According to r2SCAN+rVV10, the band of the Si-O stretch of OH bonded to Si (mixed with the motion of the slab's own bonds; one mode per cell) at the reacting site before the step O-H* + SiMe3(NMe2) → O-SiMe3* + HNMe2 on α-cristobalite SiO₂(101) with OSi(CH3)3 and OH surface densities of 2.4 and 2.4 nm⁻², respectively (1.6 nm² cell) (remark: such values missed their lab check in r2SCAN+rVV10; one of several forms of this termination) has a harm. freq. of 957 cm-1 and a harmonic vibrational frequency upon H-to-D isotopic substitution of 935 cm-1.